DFT results

RPBE gives Cu at the bcc Mo Σ5 (210)[001] symmetric tilt GB (one solute atom per 0.89 nm²) (remark: the same calculation in r2SCAN missed its lab check) a segregation energy from a substitutional site in bulk Mo (negative if bound) (most stable site) of -0.90 eV.